With DFT (PBEsol), we obtain for monoclinic Y₄Ga₃Au [Cm, #8] an average distance d_avg from Ga to the 2 nearest atoms of 2.661 Å and an average distance d_avg from Au to the 2 nearest atoms of 2.771 Å.